First-principles data

PET-OMat-S (machine-learned potential) gives ordered Sc0.75Al0.25N in Pm-3m ((001) plane strained biaxially by +4.5%) an energy relative to the unstrained cell of 49.20 meV/atom and a mean in-plane stress, positive in tension of 14.48 GPa.
r2SCAN meta-GGA gives HfO2 in P42/nmc (+1.8% shear strain between [001] and [110]) an energy relative to the unstrained cell of 0.204 meV/atom and a shear stress of 0.329 GPa.
r2SCAN meta-GGA predicts that ScInAl2N4 in R3m (+1.5% biaxial strain in the (0001) plane, other dimensions held) has an energy relative to the unstrained cell of 7.818 meV/atom and a mean in-plane stress, positive in tension of 8.327 GPa.
rev-vdW-DF2 predicts that SrLi2GeS2Se2 in C2 ((001) in-plane biaxial strain of +2%, no out-of-plane cell relaxation) has an energy relative to the unstrained cell of 5.391 meV/atom and a mean in-plane stress, positive in tension of 1.812 GPa.
rVV10 predicts that beta-GaS (+3% uniaxial strain parallel to [11-20]) has an energy relative to the unstrained cell of 5.568 meV/atom and a uniaxial stress, positive in tension of 2.592 GPa.
CHGNet 0.3.0 (machine-learned potential) predicts that B2Al4P5As in P3m1 ((0001) plane strained biaxially by +0.75%) has an energy relative to the unstrained cell of 0.343 meV/atom and a mean in-plane stress, positive in tension of 0.475 GPa.
r2SCAN meta-GGA gives chalcopyrite MgSiN2 in I-42d (+3% biaxial strain in the (001) plane) an energy relative to the unstrained cell of 9.756 meV/atom and a mean in-plane stress, positive in tension of 5.012 GPa.
PET-MAD-S 1.6 (machine-learned potential) predicts that SnSSe in I41md (+0.5% uniaxial strain parallel to [110]) has an energy relative to the unstrained cell of 0.064 meV/atom and a uniaxial stress, positive in tension of 0.195 GPa.
PET-OMat-S (machine-learned potential) predicts that wolframite InTaO4 ((001) plane strained biaxially by +1%) has an energy relative to the unstrained cell of 2.021 meV/atom and a mean in-plane stress, positive in tension of 2.560 GPa.
r2SCAN+D3(BJ) gives HfZrS3Se in Pm (-2% uniaxial strain parallel to [001]) an energy relative to the unstrained cell of 3.902 meV/atom and a uniaxial stress, positive in tension of -2.694 GPa.
r2SCAN meta-GGA predicts that KTaO3 in Pm-3m (-1.2% uniaxial strain parallel to [001]) has an energy relative to the unstrained cell of 2.602 meV/atom and a uniaxial stress, positive in tension of -5.564 GPa.
r2SCAN meta-GGA gives AlBP2 in Pmn21 (+1.5% uniaxial strain along [100]) an energy relative to the unstrained cell of 2.214 meV/atom and a uniaxial stress, positive in tension of 3.042 GPa.
PET-OMat-S (machine-learned potential) gives 4H-ZnS in P63mc (+3.6% biaxial strain in the (0001) plane) an energy relative to the unstrained cell of 22.55 meV/atom and a mean in-plane stress, positive in tension of 4.651 GPa.
r2SCAN meta-GGA predicts that YScIn2N4 in P4mm ((001) plane strained biaxially by +1%) has an energy relative to the unstrained cell of 2.284 meV/atom and a mean in-plane stress, positive in tension of 2.774 GPa.
PET-OMAD-S (machine-learned potential) gives fluorite-type PtAl2 in Fm-3m (-1.2% uniaxial strain parallel to [001]) an energy relative to the unstrained cell of 0.800 meV/atom and a uniaxial stress, positive in tension of -1.239 GPa.
GGA-PBEsol predicts that K3Zn2F7 in I4/mmm (+0.8% biaxial strain in the (100) plane) has an energy relative to the unstrained cell of 0.640 meV/atom and a mean in-plane stress, positive in tension of 0.871 GPa.
GGA-PBEsol gives cassiterite (SnO2) (-4.5% uniaxial strain parallel to [110]) an energy relative to the unstrained cell of 28.30 meV/atom and a uniaxial stress, positive in tension of -16.55 GPa.
optB88-vdW predicts that Ruddlesden-Popper Ba2SnO4 in I4/mmm ((001) in-plane biaxial strain of +1.6%, no out-of-plane cell relaxation) has an energy relative to the unstrained cell of 5.701 meV/atom and a mean in-plane stress, positive in tension of 3.171 GPa.
GFN1-xTB (tight binding) gives SiC in Cmmm (+1.6% biaxial strain in the (001) plane) an energy relative to the unstrained cell of 5.698 meV/atom and a mean in-plane stress, positive in tension of 3.674 GPa.
rigid-ion Morse (force field) predicts that MgSiO3 in C2/m ((001) plane strained biaxially by +1.6%) has an energy relative to the unstrained cell of 4.748 meV/atom and a mean in-plane stress, positive in tension of 4.527 GPa.
r2SCAN meta-GGA predicts that InGaZnO4 in R3m (-1% uniaxial strain parallel to [0001]) has an energy relative to the unstrained cell of 0.693 meV/atom and a uniaxial stress, positive in tension of -1.895 GPa.
rVV10 gives CaClI in C2/m (-3% uniaxial strain parallel to [001]) an energy relative to the unstrained cell of 2.993 meV/atom and a uniaxial stress, positive in tension of -0.932 GPa.
EAM (force field) gives Ta5Pt in C2/m ((100) in-plane biaxial strain of +1.5%, no out-of-plane cell relaxation) an energy relative to the unstrained cell of 9.957 meV/atom and a mean in-plane stress, positive in tension of 5.818 GPa.
mBEEF gives α-PbO2-type TiO2 (under +1.8% shear between [001] and [100]) an energy relative to the unstrained cell of 1.508 meV/atom and a shear stress of 2.588 GPa.